Pb5S2Te3 (C2/m), As substituting for Te (site 1 of 2), 1 in 9 by vdW-DF2 (remark: doubtful: it includes the strain energy of another functional's geometry) → energy of substitution 1.6 eV
ScIn4N5 (I4/m) by MACE-MPA-0 (machine-learned potential) → cell volume per atom 13 Å³ per atom
CaRu2S4O2 (C2) by DFT-LDA (remark: doubtful: it includes the strain energy of another functional's geometry) → formation energy referenced to the P-31m phases of CaRu2O6 and CaRu2S6 110.8 meV atom⁻¹
LuMoO4Cl (P-1), (010) surface, 11.9 Å film by DFT-LDA (remark: doubtful: it includes the strain energy of another functional's geometry) → surface energy 0.6 J/m^2
InGa4BP6 (P3m1), Ge_P center (site 5 of 6), 1 out of 24 by GGA-PBEsol → energy of substitution 1.6 eV
rubidium hexaiodopalladate (I4/m), (101) slab, 19.0 Å thick film by LAK (remark: doubtful: it includes the strain energy of another functional's geometry) → surface energy 0.1 J/m^2
Pt2IBr2Cl3 (Cc) by PET-OMat-S+D3(BJ) (machine-learned potential) → polycrystalline shear modulus in the Voigt-Reuss-Hill approximation 9.56 GPa, Hill Young's modulus EH 24.67 GPa, maximum zone-centre phonon frequency ω_max of the modelled cell 328.7 cm^-1, formation energy referenced to the C2/c phases of PtI2Br and PtBrCl2 6.101 meV atom⁻¹, Poisson's ratio (Hill) 0.291, isotropic aggregate VP 2.304 km/s
Hf2TaS3Te3 (Cm) by DFT-LDA (remark: doubtful: it includes the strain energy of another functional's geometry) → formation energy from the elements -1.1 eV/atom
palmierite-type barium orthovanadate, P_O center (5-fold site), 3.12% P substitution by HSE → unit cell dimension a 5.948 Å, lattice parameter c 21.27 Å, average distance from the impurity site to its closest neighbour 2.229 Å, relative variation of the volume per atom 3.557 %
PdAuSn (I4mm) by r2SCAN+SOC (remark: doubtful: it includes the strain energy of another functional's geometry) → formation energy from the elements -0.3 eV/atom
MgCo (Fd-3m), neutral Co-on-Mg antisite, 24-atom cell, Co-rich by PET-OMat-S (machine-learned potential) → formation energy 0.6 eV
TaWMo2Se8 (Imm2), Ga_Mo center, 1 out of 4 by rMS-RPBEl (remark: doubtful: it includes the strain energy of another functional's geometry) → energy of substitution 3.8 eV